We ran r2SCAN+rVV10 on Se-for-anion substituted Pca21 HfO₂, 3.12% of the anion sites (stress-free, Hf32O62Se2 cell) (remark: not checked against measurements) and found that its Hill bulk modulus is 215 GPa and its Hill shear modulus is 101 GPa.

We ran r2SCAN+rVV10 on Hf₀.₂₅Zr₀.₇₅O₂:Si (Pca2₁, Si on 3.12% of cation sites) (stress-free, one quasi-random Zr24Hf7SiO64 cell) (remark: not checked against measurements) and found that its Hill bulk modulus is 186 GPa and its Hill shear modulus is 96 GPa.

We ran LDA on polar orthorhombic (Pca21) Hf0.75Zr0.25O2 with Y on 12.5% of the cation sites and compensating vacancies on 3.12% of the O sites (stress-free, one quasi-random Hf21Zr7Y4O62 cell) (remark: not checked against measurements) and found that its Hill bulk modulus is 224 GPa and its Hill shear modulus is 93 GPa.

We ran r2SCAN+rVV10 on tetragonal (P42/nmc) ZrO2 with Si on 3.12% of the cation sites and Sn on 3.12% of the cation sites (stress-free, one quasi-random Zr30SiSnO64 cell) (remark: not checked against measurements) and found that its Hill bulk modulus is 177 GPa and its Hill shear modulus is 48 GPa.